Simulation summary

Calculations on a Zn atom (bonded to 3 O; 3.52 Å from the defect) at interstitial H (charge +1; as a hydroxyl; nearest metals Zn at 2.5 Å, In at 2.6 Å, Zn at 2.6 Å, In at 2.8 Å and In at 3.0 Å) in amorphous InGaZnO$_{4}$ with a low mass density of 4.75 g cm⁻³ with HSE06 on r²SCAN geometries (remark: such values missed their lab check; a learned potential made the glass) yield a C_Q(⁶⁷Zn) of -50.3 MHz.